Q: What does N12-SX give for a (001) slab of AgNa2Cl3 (I4/mmm) (slab thickness = 8.3 Å)?
A: The ionization potential (IP) is 5.6 eV.